DFT results

LAK predicts that V2O (P-3m1) has an electronic density of states near the Fermi level (within about 0.2 eV) of 0.684 states/eV per atom and an average v_F of 2.505 10⁵ m/s.
r2SCAN+rVV10 predicts that La₂HfRh₄Ge₃ (P4̄m2) has an electronic density of states near the Fermi level (within about 0.2 eV) of 0.485 states/eV per atom.
SOGGA gives Ta₄P₅ (I4/m) an electronic density of states near the Fermi level (within about 0.2 eV) of 0.480 states/eV per atom.
HSE predicts that TiAg (P4/mmm) has an electronic density of states near the Fermi level (within about 0.2 eV) of 1.022 states/eV per atom, an average v_F of 4.584 10⁵ m/s, an elastic stiffness c11 of 53.05 GPa, an elastic stiffness c12 of 195.9 GPa, an elastic stiffness c13 of 97.36 GPa and an elastic stiffness c33 of 169.9 GPa.